First-principles data

Q: What does RPBE//r2SCAN+rVV10 give for the reaction MoOCl4 → MoOCl3* + Cl* (dissociative adsorption) on clean (110) surface of W (1.13 nm² simulation cell) (remark: not checked against measurements; a structure isn't fully relaxed)?
A: The E(product, best site found) − E(separated reactants) is -4.39 eV.

Q: What does r2SCAN+rVV10 give for the reaction butanal → butanal* (bound by its C and its O) on amorphous Al2O3 with 7.2 OH/nm² (1.11 nm² periodic slab model) (remark: this method missed its lab check on barriers; one patch of a glass that a learned potential made; the slab has a lower form)?
A: The ΔE_TS (vs. separated reactants) is -0.64 eV.